HfTaNbC$_{3}$ (P-3m1, trigonal), P-3m1 ordering, 33% unlike pairs by optB88-vdW → near-Fermi-level density of states (DOS, window half-width ≈ 0.4 eV) 0.312 states/eV per atom
Hf8C3N3 (C2/m), -1% biaxial strain in the (001) plane by optB88-vdW → near-Fermi-level density of states (DOS, window half-width ≈ 0.4 eV) 0.441 states/eV per atom
W3Mo5N8 (Cm) by DFT-PBEsol → near-Fermi-level density of states (DOS, window half-width ≈ 0.4 eV) 0.371 states/eV per atom
AuCuGa$_{4}$ (Pmn2$_{1}$, orthorhombic), in the AuAgGa$_{4}$ lattice by DFT-PBEsol (remark: doubtful: the average over energy may be far from the value at the Fermi level itself, and can even change the other way) → near-Fermi-level density of states (DOS, window half-width ≈ 0.4 eV) 0.341 states/eV per atom